Q: What does harmonic transition-state theory on rev-vdW-DF2 give for the reaction CH3CH2I* → CH2CH2I* + H* on Ru(0001) precovered with 1.9 (MeCp) per nm² (1.59 nm² cell) (remark: this method missed its lab check on clean surfaces' barriers; the saddle is mainly another motion than the bond's breaking; further bonds break past the saddle)?
A: The decadic logarithm of the forward rate coefficient in s⁻¹ at 200 °C is 12.9, the decadic logarithm of the forward rate coefficient in s⁻¹ at 300 °C is 12.8 and the decadic logarithm of the forward rate coefficient in s⁻¹ at 400 °C is 12.8.

Task: estimate the r²SCAN+rVV10 result for the band of the bend of OH bonded to Si (mixed with the symmetric N-C stretch of CH3 bonded to N; the 3rd highest in wavenumber of 4 such; one mode per cell) at the reacting site after the step O-H* + Hf(NMe2)4 → O-Hf(NMe2)3* + HNMe2 on 4H-SiC(0001) with one Si–OH bond at every outermost Si atom (1.0 nm² cell) (remark: an idealized termination; the product may have lower forms).
Answer: relative contribution of the named vibration to the band 49 %

Q: What does DFT-r2SCAN give for an O atom (bonded to 1 In and 2 Zn at 1.89 to 2.14 Å) in a-InGaZnO (In:Ga:Zn = 2:1:3) (defect-free, quenched sample 4) (remark: such values missed their lab check; a learned potential made the glass)?
A: The ¹⁷O C_Q is 3.44 MHz and the quadrupolar asymmetry parameter ηQ is 0.65.

Task: estimate the DD-PBE0 on HSE06 geometries result for a substitutional vanadium impurity at the Al site in wurtzite AlN (P63mc) (charge -1, spin 3/2, about C1 symmetry, nucleus: Al with 4 N at 1.86 to 1.91 Å, 3.03 Å from the atom with the most spin) (remark: the sign means little, as η is near 1).
Answer: ²⁷Al quadrupolar coupling constant -1.49 MHz

Task: estimate the r²SCAN+rVV10 result for the band of the O-H stretch of hydrogen-bonded OH bonded to Si (2 modes per cell) at the reacting site before the step B-O-H* + HfCl4 → B-O-HfCl3* + HCl (earlier: BCl3 binds at O-H and loses Cl as HCl, then H2O replaces the grafted group's Cl with OH, releasing HCl (twice)) on α-cristobalite SiO2(101) surface with 4.9 single silanol groups per nm² (1.6 nm² cell) (remark: not checked against measurements).
Answer: IIR per cell (E ⊥ surface) 150 km/mol

Q: What does DFT-PBEsol give for the band of the torsion of OH bonded to Hf (one mode per cell) at the reacting site before the step O-H* + O-Hf(OH)3* → (O)2Hf(OH)2* + H2O (earlier: HfCl4 binds at O-H and loses Cl as HCl, then H2O replaces the grafted group's Cl with OH, releasing HCl (three times)) on hydroxylated α-Al2O3(0001), with 15.3 bridging OH per nm² (1.4 nm² cell) (remark: not checked against measurements; less sure, as it couples to atoms that were held; rough, from few k-points)?
A: The per-cell infrared absorption intensity summed over x and y in the surface plane is 110 km/mol.

Q: What does rev-vdW-DF2 give for the reaction Ir(cod)(Cp)* → Ir(Cp)* + cod* on Ir(111) precovered with 7.4 O per nm² (1.61 nm² cell, cod: 1,5-cyclooctadiene) (remark: this method missed its lab check on clean surfaces' barriers; DFT didn't follow the whole path; the clean surface's value is doubtful)?
A: The TS energy shift, covered minus clean surface, gas-referenced is -0.55 eV.

Task: estimate the DFT-r2SCAN result for ScN (Fm-3m) (in tension along [110], other stresses relaxed) (remark: past the first instability in r2SCAN).
Answer: strain energy at 37.5% tensile strain 932.7 meV per atom

Q: What does r²SCAN+rVV10 give for a surface In atom (bonded to 5 O, and to O of the adsorbate; 0.9 Å below the adsorbate-free surface's top heavy atom; one of 2 alike) beside reacted HCOOH (split into CHO2 (on In) and H (on O)) on bare bixbyite In2O3(111) (coverage 0.56 per nm²) (remark: other products may be lower)?
A: The d_min(In–O) is 2.13 Å, the d_max(In–O) is 2.31 Å and the In(surface)-O(adsorbate) bond distance is 2.24 Å.

Task: estimate the DFT-HSE06 result for V_O defect in the interface region of a-La2O3 on a-HfO2 (5.7 Å into the amorphous La2O3 from interface 1, at a site bonded to 4 La) (remark: one site in one model).
Answer: net spin moment of the cell at charge +1 1 Bohr magnetons, d(La–La), shortest across the vacancy in the +1 charge state 3.72 Å and max. Hirshfeld spin per atom (La, q = +1) 0.26 Bohr magnetons

Task: estimate the rev-vdW-DF2//r²SCAN+rVV10 result for the reaction C2H5* → H* + C2H4(g) (β-hydride elimination; the group's β H atom goes to the In atom that bore the alkyl) at two neighbouring top atoms (In-C2H5 and In-H) on InN(0001) with H background coverage around the reaction site (H on three top atoms in four, 1.30 nm² cell) (remark: not checked against measurements).
Answer: reaction energy including product desorption 1.39 eV, reaction energy to the adsorbed products, before desorption 0.69 eV and desorption energy of the gaseous product 0.70 eV

Task: estimate the PBE0-D3(BJ)//ωB97X-D3(BJ) result for the gas-phase reaction TaBr4I + HI → TaBr3I2 + HBr (remark: the same calculation in ωB97M-V missed its lab check on transition metals' reaction enthalpies).
Answer: H(products) − H(reactants) at 298 K 8.8 kJ mol⁻¹

Q: What does DFT-r2SCAN give for O_i point defect near the interface of a-SiO2 on a-InGaZnO4 (3.7 Å into the amorphous InGaZnO4 from interface 1, bonded to 1 O at charge +2, bonded to 2 Ga + 1 In at charge -2) (remark: one site in one model; a metastable level in HSE06; the glass itself may hold the carrier; the defect moves or rebonds away from this site; its depth differs with its charge; the same calculation in HSE06 missed its lab check)?
A: The 0/-1 trap level above the valence band edge of amorphous InGaZnO4 is 1.19 eV.

Q: What does rev-vdW-DF2 give for a complex of two neighboring C_Se defects, one in each Se plane, in free-standing single-layer 2H-WSe2 (remark: not checked against measurements)?
A: The formation energy when neutral (from graphite and solid Se) is 5.72 eV.

Task: estimate the r²SCAN on HSE06 geometries result for an O self-interstitial next to a substitutional Nb impurity at the Hf site in baddeleyite-type HfO2 (charge -2, spin 1/2, about C1 symmetry, nucleus: O with 2 Hf at 2.07 to 2.16 Å, 1 Nb at 2.08 Å and 2 O at 2.31 to 2.37 Å, part of the defect, 2.08 Å from the atom with the most spin) (remark: in a test radical the isotropic part was over 25% off the all-electron value).
Answer: isotropic part of the ¹⁷O hyperfine tensor -4.11 MHz and anisotropic part b of the ¹⁷O hyperfine interaction (A∥ = a_iso + 2b) -4.97 MHz

Task: estimate the HSE06-D3(BJ)//r²SCAN+rVV10 result for the reaction TiCl4 → TiCl3* + Cl* (dissociative adsorption) on bare β-Ga2O3(010) (1.37 nm² cell) (remark: r2SCAN+rVV10 missed its lab check on barriers; a higher saddle may lie on the way; a lower path may exist; other bonds change too; the saddle covers only a later part of the step; the saddle covers only part of the step).
Answer: reverse barrier height Eb,rev 0.56 eV

Task: estimate the DFT-r2SCAN result for Au interstitial in a-Pd80Si20 (relaxed from the largest voids, mean over sites) (remark: this method missed its lab check; a learned potential made the glass; other atoms move most in some hops; single hops understate the barrier to diffusion).
Answer: minimum single-hop barrier 0.75 eV

Task: estimate the HSE06 ΔSCF on r²SCAN geometries result for a substitutional Si impurity at the Hf site next to a substitutional Al impurity at the Hf site in HfZrO4 (Pc) (polar orthorhombic phase, Hf and Zr in alternate (001) planes, charge -1, atom: O with 1 Si at 1.66 Å, 1 Al at 1.88 Å and 1 Zr at 2.28 Å, 1.7 Å from the defect) (remark: such values missed their lab check).
Answer: oxygen 1s core-electron binding energy minus its value at the same site in the defect-free lattice 0.86 eV and O 1s core-level shift with respect to the site-averaged pristine bulk value 0.62 eV

Task: estimate the harmonic transition-state theory on optB88-vdW//rev-vdW-DF2 result for the surface reaction CHCNH_ads → CHCN_ads + H_ads on CoSi2(110), Co/Si termination (remark: the same calculation in rev-vdW-DF2 missed its lab check on barriers).
Answer: decadic logarithm of the forward rate coefficient in s⁻¹ at 200 °C 4.5, decadic logarithm of the forward rate coefficient in s⁻¹ at 300 °C 6.0, decadic logarithm of the forward rate coefficient in s⁻¹ at 400 °C 7.1 and log10 of the reverse rate coefficient in s⁻¹ per surface site at 300 °C, for unit coverages of the reacting species 4.6

Q: What does DFT-HSE06 give for tetragonal HfO2:La,W (P42/nmc, 6.25% La and 3.12% W relative to all cations) (stress-free, one quasi-random Hf29La2WO64 cell) (remark: not checked against measurements; the tetragonal cell is distorted, and is tetragonal only on average)?
A: The mean optical dielectric constant is 4.45.

Q: What does HSE06+D3(BJ)//r²SCAN+rVV10 give for Ti_6/ML-MoSe2 (ML = monolayer) (lowest form found, unreacted with the surface) (remark: the same calculation in r2SCAN+rVV10 missed its lab check; rests on an intact structure that is metastable against reacting with the surface; the program warned about an electronic state)?
A: The cluster binding energy per atom vs. separated adatoms on the surface (positive = bound) is 0.95 eV, the per-atom atomization energy of the supported cluster, to free atoms and the bare surface is 2.98 eV and the fragmentation energy into adsorbed clusters of 4 and 2 atoms is 1.85 eV.

Q: What does r²SCAN ΔSCF on r²SCAN+rVV10 geometries give for a Si atom (in SiH2; bonded to 2 H, and to 2 O of the surface) of the adsorbed product of the step SiH3* → SiH2* + H* (earlier: SiH3(NiPr2) dissociates at its bond to NiPr2) on clean anatase-TiO2(101) slab (coverage 0.86 per nm²) (remark: its lab check passed, but had no case like this; the product may have lower forms)?
A: The binding energy Eb of the silicon 2p3/2 level with respect to the vacuum level of the surface without adsorbates (calibrated to one measured line) is 107.00 eV.

Task: estimate the harmonic transition-state theory on r²SCAN+rVV10//rev-vdW-DF2 result for the reaction Al(CH3CH(CH2)CH3)3F* + ZrF3* → Al(CH3CH(CH2)CH3)2F* + Zr(CH3CH(CH2)CH3)F3* on Al-terminated D023-ZrAl3(110) (remark: the same calculation in rev-vdW-DF2 missed its lab check on barriers; the barrier may be too low, as DFT didn't follow the whole path).
Answer: log10(kf/s⁻¹) at 200 °C, per site at unit coverages 9.2, log10(kf/s⁻¹) at 300 °C, per site at unit coverages 9.5, log10(kf/s⁻¹) at 400 °C, per site at unit coverages 9.7 and log10 of the reverse rate coefficient in s⁻¹ per surface site at 300 °C, for unit coverages of the reacting species 1.9

Q: What does rev-vdW-DF2 give for MoOCl4 on Mo(321) with 7.2 preadsorbed CO per nm² (1.11 nm² cell) (remark: the layer rearranges into a higher form than its reference, and a lower one may exist; it may split as it lands)?
A: The shortest bond from adsorbate Mo to surface Mo is 2.64 Å, the nearest surface Mo distance from adsorbate Cl is 2.43 Å, the nearest surface Mo distance from adsorbate O is 2.04 Å, the longest Mo-Cl bond length in the adsorbate is 2.66 Å and the adsorbate Mo–O bond length is 2.00 Å.